At the DFT (r2SCAN) level, MoLaN3 (C2/c, monoclinic) shows an enthalpy of formation of -1.1 eV per atom.

At the DFT (r2SCAN) level, Mn7Co9B4 (Cmmm) shows a G of 114 GPa and a Young's modulus of 276 GPa.